DFT-r2SCAN run on BiBO3 in Pna21 finished: main component Vzz of the EFG tensor at Bi = -33.6 ×10²¹ V/m², η of the EFG at Bi = 0.32, absolute value of the nuclear quadrupole coupling constant of bismuth = 342 MHz, frequency of the uppermost Bi NQR line = 56.6 MHz, main component Vzz of the EFG tensor at B = 3.09 ×10²¹ V/m², η of the EFG at B = 0.08
DFT-r2SCAN run on Ga3RuSr in C2/m finished: mean Bader atomic volume of strontium = 19.3 Å^3, mean Bader atomic volume of ruthenium = 21.5 Å^3, mean Bader atomic volume of gallium = 20.1 Å^3
r2SCAN+U run on SnNpCl6 in R-3 finished: convex hull distance ΔE_hull = 74 meV/atom, D_calc = 3.90 g/cc
DFT-r2SCAN run on Ag3NiTi8 in P4/mmm finished: main component Vzz of the EFG tensor at Ni = -1.75 ×10²¹ V/m², η of the EFG at Ni = 0.00, absolute value of the nuclear quadrupole coupling constant of nickel = 6.87 MHz, frequency of the uppermost Ni NQR line = 3.43 MHz
DFT-r2SCAN run on ZrTaFeRu in P4mm finished: real relative permittivity (n² − k²) at 633 nm = 7.7, Im(ε) at 633 nm = 25
DFT-r2SCAN run on Ru5Nb2YB2 in Cmmm, 99Ru Mössbauer resonance finished: average isomer shift relative to Ru metal = -0.13 mm/s
DFT-r2SCAN run on CoLaN3 in P-1 finished: nearest-neighbour spacing d(N–N) = 1.19 Å, Co–N nearest-neighbor distance = 1.67 Å, La–N nearest-neighbor distance = 2.47 Å
r2SCAN+U run on Co2FeGeO6 in R3 finished: Ge–O nearest-neighbor distance = 1.87 Å, Co–O nearest-neighbor distance = 1.91 Å, Fe–O nearest-neighbor distance = 1.94 Å
r2SCAN+rVV10 run on HgCuNa2Cl6 in P1 finished: net spin moment = 0.0 μ_B/atom
r2SCAN+rVV10 shifted to the HSE06 gap run on Cs3SrPb2Cl9 in P-3m1 finished: refractive index perpendicular to the c axis at 589 nm = 1.83, refractive index n in the crystallographic c direction at λ = 589 nm = 1.82
DFT-r2SCAN run on Zn11AuSr in C2/m finished: orbital-resolved DOS at EF for Sr 4d (eV⁻¹ per Sr atom) = 0.96, orbital-resolved DOS at EF for Au 5d (eV⁻¹ per Au atom) = 0.087, orbital-resolved DOS at EF for Zn 3d (eV⁻¹ per Zn atom) = 0.008
DFT-r2SCAN run on ScY2P2 in P4/mbm finished: main component Vzz of the EFG tensor at P = 0.50 ×10²¹ V/m², η of the EFG at P = 0.57